WC predicts that CrLi2NaO4 (space group I-42m, No. 121) has a density of states within about 0.2 eV of the Fermi energy of 0.514 states/eV per atom, a near-EF spin polarization of 100 % and a maximum atom-resolved spin moment of 0.915 μB.
DFT (r2SCAN) predicts that FePt2Ni (space group P4/mmm) (+1% uniaxial strain along [100]) has a density of states within about 0.2 eV of the Fermi energy of 0.598 states/eV per atom, a near-EF spin polarization of -53.73 % and a maximum atom-resolved spin moment of 3.420 μB.
r2SCAN+rVV10 predicts that WTi2S6 (space group C2/m) has a density of states within about 0.2 eV of the Fermi energy of 0.457 states/eV per atom.
DFT (PBEsol) gives SrPdPt2O6 (space group Cmmm) a density of states within about 0.2 eV of the Fermi energy of 0.156 states/eV per atom.
MS0 predicts that TaPCl (space group Cm, No. 8) (under biaxial strain of +2% in the (001) plane, other dimensions fixed) has a density of states within about 0.2 eV of the Fermi energy of 0.254 states/eV per atom.
DFT (PBEsol) predicts that GaIn2P2As (space group Immm, No. 71) has a density of states within about 0.2 eV of the Fermi energy of 0.517 states/eV per atom, a G_Hill of 33.22 GPa, a polycrystalline Young's modulus (Hill) of 87.98 GPa, a Poisson's ratio νH in the Hill approximation of 0.324, an aggregate compressional wave velocity VP of 4.570 km s⁻¹ and a speed of sound (shear waves, polycrystal) of 2.331 km s⁻¹.
WC gives NiBa4 (space group Fdd2, No. 43) a density of states within about 0.2 eV of the Fermi energy of 0.782 states/eV per atom.
DFT (PBEsol) predicts that Cu2AgPt2 (space group I4mm, No. 107) has a density of states within about 0.2 eV of the Fermi energy of 0.733 states/eV per atom.
r2SCAN+D3(BJ) predicts that TaVCSe2 (space group P3m1, No. 156) has a density of states within about 0.2 eV of the Fermi energy of 0.229 states/eV per atom.
r2SCAN+SOC gives Pt5W (space group P4/mmm, No. 123) a density of states within about 0.2 eV of the Fermi energy of 1.044 states/eV per atom.
mTASK predicts that CoPtNi2Si4 (space group I4mm) (+2.4% biaxial strain in the (001) plane) has a density of states within about 0.2 eV of the Fermi energy of 0.252 states/eV per atom.
mBEEF gives InNi2AgSb (space group P3m1, No. 156) a density of states within about 0.2 eV of the Fermi energy of 0.339 states/eV per atom.
r2SCAN-L predicts that NbPt2S6 (space group C2/m, No. 12) has a density of states within about 0.2 eV of the Fermi energy of 0.610 states/eV per atom.
r2SCAN+rVV10 predicts that Sn3Au3CoIn2 (space group P3m1, No. 156) (with the lattice vectors of In2AgAu3Sn3) has a density of states within about 0.2 eV of the Fermi energy of 0.490 states/eV per atom and a maximum atom-resolved spin moment of 2.214 μB.
DFT (r2SCAN) predicts that D019 InNi3 (under biaxial strain of +4.5% in the (0001) plane, other dimensions fixed) has a density of states within about 0.2 eV of the Fermi energy of 0.855 states/eV per atom, a near-EF spin polarization of -48.77 % and a maximum atom-resolved spin moment of 0.334 μB.
DFT (PBEsol) gives ZrSi2 (space group Cmcm, No. 63) (external pressure of 5 GPa) a density of states within about 0.2 eV of the Fermi energy of 0.206 states/eV per atom.
WC predicts that In5TiZr4 (space group P4/mmm, No. 123) has a density of states within about 0.2 eV of the Fermi energy of 0.725 states/eV per atom.
DFT (LDA) gives AlPdMg2 (space group P4/mmm, No. 123) a density of states within about 0.2 eV of the Fermi energy of 0.349 states/eV per atom and an average vF of 9.116 10⁵ m/s.
DFT (PBEsol) predicts that VTaNb2Ge2 (space group Immm, No. 71) (with the lattice vectors of Hf2TaVGe2) has a density of states within about 0.2 eV of the Fermi energy of 0.656 states/eV per atom.
DFT (LDA) predicts that NiCo6Ge (space group P-6m2) (+1.5% biaxial strain in the (0001) plane) has a density of states within about 0.2 eV of the Fermi energy of 1.270 states/eV per atom, a near-EF spin polarization of -65.12 % and a maximum atom-resolved spin moment of 1.362 μB.
DFT (PBEsol) gives hexagonal Ni3N (uniaxially strained by +1% along [1-100]) a density of states within about 0.2 eV of the Fermi energy of 0.598 states/eV per atom, an energy difference ΔE with respect to the unstrained lattice of 0.579 meV/atom and a uniaxial stress (tension positive) of 1.948 GPa.
MS0 gives YMg4Se5 (space group I4/mmm, No. 139) (with the lattice vectors of Mg4ScSe5) a density of states within about 0.2 eV of the Fermi energy of 0.176 states/eV per atom.
HISS predicts that Sr3C (space group Cmme) (on the lattice of Ba3C) has a density of states within about 0.2 eV of the Fermi energy of 0.684 states/eV per atom.
DFT (r2SCAN) gives Ga4AuPt3Sr2 (space group P-4m2, No. 115) a density of states within about 0.2 eV of the Fermi energy of 0.462 states/eV per atom.